First-principles data

Within PBEsol on HSE06 bands + SOC, AlAsO4 (aluminum orthoarsenate) in Cmmm, orthorhombic is found to have an electron mobility at 300 K (mean over directions) of 319.9 cm²/(V s).

Within PBEsol on HSE06 bands + SOC, AlKS2 in I-4m2, tetragonal is found to have an electron mobility at 300 K (mean over directions) of 55.92 cm²/(V s), an electron mobility at 300 K (in the basal plane) of 68.14 cm²/(V s) and an electron mobility at 300 K (along c) of 31.48 cm²/(V s).